DFT results

three-coordinated Si dangling-bond site (all three neighbours Si) near the interface of La-doped HfO2/SiO2 on a Si(001) substrate, 0.7 Å deep in Si, interface 4, bottom Si(001)/SiO2 interface; TASK (remark: one site in one model; one charge is only metastable; the same calculation in HSE06 failed its lab check); +1/0 CTL with respect to the VBM of Si -0.06 eV
Si(001) surface covered with SiO2, Si dangling bond (backed by three Si, a centre of the Pb family) near the interface, depth in Si = 1.0 Å, relative to interface 1; TASK (remark: one site in one model; one charge is only metastable; the same calculation in HSE06 failed its lab check); +1/0 CTL with respect to the VBM of Si -0.44 eV